Computed values

crystal & system & functional & remark & result \\
\hline
amorphous TiO$_{2}$ film surface with an areal OH density of 4.1/nm² & reaction O-H* + Mo(NMe2)4 → O-Mo(NMe2)3* + HNMe2 (Mo(NMe2)4 = tetrakis(dimethylamido)molybdenum), 1.46 nm² supercell, gas pressure 10 Pa & transition-state theory on r²SCAN+rVV10 & this method missed its lab check on sticking probabilities; a lower path may exist; an electron probably moves on adsorption; one patch of a glass that a learned potential made & log10 of the net rate per site in s⁻¹ at 150 °C, ignoring competing reactions 4.0; log10 of the net rate per site in s⁻¹ at 250 °C, ignoring competing reactions 4.1; log10 of the net rate per site in s⁻¹ at 350 °C, ignoring competing reactions 4.1; log10 of the net rate per site in s⁻¹ at 450 °C, ignoring competing reactions 4.1 \\
bare Mo(110) & reaction [C5H7O2]* + Mo(PhEt)2 → [C5H7O2]Mo(PhEt)* + PhEt (Mo(PhEt)2 = bis(ethylbenzene)molybdenum) at a full inhibitor layer of acetylacetone (enol) (bound by Hacac → C5H7O2* + ½ H2; 3.3 per nm²), less one molecule per cell,, 1.54 nm² cell, gas at 10 Pa & transition-state theory on optB88-vdW//r²SCAN+rVV10 & not checked against measurements; a spectator ligand has slipped on or left its metal; an upper limit; assumes that the by-product leaves freely; from a constrained structure, not a true saddle; the final products' energy is unknown; with estimated vibrations & log10 of the net rate per site in s⁻¹ at 150 °C, ignoring competing reactions -10.7; log10 of the net rate per site in s⁻¹ at 250 °C, ignoring competing reactions -9.1; log10 of the net rate per site in s⁻¹ at 350 °C, ignoring competing reactions -7.9 \\
methylated amorphous SiO$_{2}$ as a model for SiOCH, with 2.8 Si–CH$_{3}$ nm⁻² and 1.4 OH nm⁻² & reaction [C4H11O3Si]* + Ru(tmm)(CO)3 → [C4H11O3Si]Ru(tmm)(CO)2* + CO (Ru(tmm)(CO)3 = tricarbonyl(trimethylenemethane)ruthenium) at a full inhibitor layer of butyltrihydroxysilane (bound by Si(nBu)(OH)3 → SiC4H11O3* + H*; 2.8 per nm²), 1.45 nm² supercell, gas pressure 10 Pa & transition-state theory on HSE06-D3(BJ)//r²SCAN+rVV10 & not checked against measurements; an unconfirmed saddle; one patch of a glass that a learned potential made; the slab may have a lower form; with estimated vibrations & log10 of the net rate per site in s⁻¹ at 150 °C, ignoring competing reactions -17.3; log10 of the net rate per site in s⁻¹ at 250 °C, ignoring competing reactions -14.1; log10 of the net rate per site in s⁻¹ at 350 °C, ignoring competing reactions -11.9 \\
amorphous HfO$_{2}$ film surface with an areal OH density of 6.7/nm² & reaction O-[C4H12NSi]* + Hf(MeCp)2Me2 → O-Hf(MeCp)2Me* + [C4H12NSi]Me (Hf(MeCp)2Me2 = dimethylbis(methylcyclopentadienyl)hafnium) at a full inhibitor layer of bis(dimethylamino)dimethylsilane (bound by SiMe2(NMe2)2 + H* → SiC4H12N* + C2H7N; 1.7 per nm²), less one molecule per cell,, 1.19 nm² supercell, gas pressure 10 Pa & transition-state theory on optB88-vdW//r²SCAN+rVV10 & not checked against measurements; an unconfirmed saddle; one patch of a glass that a learned potential made; other bonds change too; with estimated vibrations & log10 of the net rate per site in s⁻¹ at 150 °C, ignoring competing reactions -23.4; log10 of the net rate per site in s⁻¹ at 250 °C, ignoring competing reactions -17.2; log10 of the net rate per site in s⁻¹ at 350 °C, ignoring competing reactions -14.8 \\